DFT results

tetragonal Zr-Co-Ni compound Zr4CoNi (I422), (100) face, 12.7 Å film by r2SCAN meta-GGA -> ⟨dNN⟩ 2.603 Å, geometric slab thickness excluding atomic radii 11.45 Å, minimum atomic pair distance r_min 2.439 Å